Simulation summary

Calculations on a neutral Al antisite on the Mn site (Al<sub>Mn</sub>) in MnCo<sub>2</sub>Al<sub>3</sub> (space group #123) (24-atom cell) with DFT (LDA) yield a density of states within about 0.4 eV of the Fermi level of 0.584 states/eV per atom, a spin polarisation near the Fermi level of -13.16 %, a net spin moment of the cell of 4.976 μB and a largest spin moment on one atom of 1.649 μB. With r²SCAN+rVV10, we obtain for NbPdSi(110) surface (space group #62) (6.5 Å film) a density of states within about 0.2 eV of the Fermi level of 0.661 states/eV per atom. Calculations on Hf<sub>2</sub>Zn<sub>2</sub>Ga(100) surface (space group #127) (12.8 Å film) with DFT-PBEsol yield a work function of 3.77 eV. With DFT-PBEsol, we obtain for substitutional Ge on the P site (Ge<sub>P</sub>) (next to 2 Al and 2 B) in GaAl<sub>3</sub>B<sub>2</sub>P<sub>6</sub> (space group #5) (1 in 18) (remark: doubtful: the moment doesn't fit the electron count, so bands are partly filled on this k-mesh) a net spin moment of the cell of 0.852 μB and a largest spin moment on one atom of 0.107 μB. Calculations on the (100) surface of In2Ga3Sb5 (space group I-4m2) (4.4 Å film) with hybrid DFT (HSE06) yield a mean distance to the nearest neighbour of 2.669 Å, a distance between the film's outermost nuclei of 3.266 Å and a shortest distance between two atoms of 2.608 Å. Calculations on Ag<sub>2</sub>In<sub>9</sub>Pb (space group #12) (far pair) with DFT-PBEsol (remark: doubtful: the k-mesh, or the interpolation on it, may be too coarse) yield an interaction energy of the pair (negative for attraction) of -0.045 eV. With rVV10, we obtain for a two-dimensional structure of Zr<sub>2</sub>Sn<sub>3</sub>S<sub>7</sub>Se<sub>3</sub> (space group #8) (1 layer) a calculated band gap of 0.84 eV. With vdW-DF2, we obtain for a neutral Ti monovacancy (V<sub>Ti</sub>) in ZrTi<sub>2</sub>N<sub>3</sub> (space group #139) (30-atom cell) a density of states within about 0.4 eV of the Fermi level of 0.311 states/eV per atom. Calculations on Y<sub>2</sub>Mg<sub>3</sub>SiGe (space group #2) with r²SCAN+D3(BJ)-ATM (remark: doubtful: it includes the strain energy of another functional's geometry) yield a formation energy of -0.53 eV/atom. Calculations on Hf8Si (space group I4/mmm) with DFT-PBEsol yield a lowest optical phonon at the zone centre (negative if imaginary) of 75.74 cm⁻¹. With hybrid DFT (HSE06), we obtain for Tl<sub>2</sub>TiCl<sub>2</sub>Br<sub>4</sub>(001) surface (space group #12) (11.7 Å film) an electron affinity of 4.54 eV. Calculations on Ti<sub>5</sub>RhCo<sub>4</sub> (space group #123) with WC yield a density of states within about 0.2 eV of the Fermi level of 1.112 states/eV per atom, a spin polarisation near the Fermi level of 4.82 % and a largest spin moment on one atom of 0.643 μB. Calculations on Sc<sub>5</sub>PtIn<sub>4</sub> (space group #123) with DFT (r2SCAN) yield a formation energy of -0.71 eV/atom. Calculations on MnPt<sub>6</sub>Zn<sub>5</sub> (space group #65) with hybrid DFT (HSE06) (remark: not the ground state) yield a magnetic moment of 0.38 μB/atom. Calculations on MgLa3Al2 (space group P4/mmm) with OFR2 yield a density of states within about 0.4 eV of the Fermi level of 0.749 states/eV per atom. With GAM, we obtain for a Mn substitutional (Mn<sub>Ag</sub>) in hcp Ag (1 in 36) (remark: doubtful) a net spin moment of the cell of 4.659 μB. With hybrid DFT (HSE06), we obtain for a neutral In monovacancy (V<sub>In</sub>) (site 1 of 2) in Cu<sub>2</sub>In<sub>2</sub>SiS<sub>6</sub> (space group #9) (44-atom cell, from the pure elements) (remark: doubtful: it includes the strain energy of another functional's geometry) a formation energy of 3.97 eV. Calculations on LaIrRhAs<sub>2</sub> (space group #67) with DFT-PBEsol yield a density of states within about 0.4 eV of the Fermi level of 0.593 states/eV per atom. Calculations on a neutral Pt vacancy (3-fold site) in Ca3Pt4Si2 (space group C2/m) (27-atom cell, from the pure elements) with MACE-MPA-0 (machine-learned potential) (remark: doubtful: it relaxed to a cell whose proportions differ from the given one's by over 8%) yield a formation energy of 2.30 eV. With vdW-DF-cx, we obtain for substitutional Cs on the Ba site (Cs<sub>Ba</sub>) (9-fold site) in Ba<sub>3</sub>SrPt<sub>2</sub>O<sub>9</sub> (space group #164) (1 in 6) (remark: doubtful: it includes the strain energy of another functional's geometry) a substitution energy of 3.90 eV. With HSE06+D3, we obtain for a two-dimensional structure of Ga<sub>2</sub>TeSe (space group #186) (2 layers) a cleavage energy of 0.20 J/m2. With DFT-PBEsol, we obtain for Ir<sub>2</sub>PtNiAl<sub>4</sub>(110) surface (space group #99) (10.4 Å film) a density of states within about 0.2 eV of the Fermi level of 0.479 states/eV per atom. With AM05, we obtain for a neutral Mn-on-Fe antisite in Sc2Mn3Fe (space group P63/mmc) (36-atom cell, from the pure elements) (remark: doubtful: it includes the strain energy of another functional's geometry) a formation energy of 0.42 eV. Calculations on Y<sub>7</sub>Pt<sub>2</sub>Se<sub>2</sub> (space group #44) with MACE-MPA-0 (machine-learned potential) yield a volume of 25.7 Å³/atom.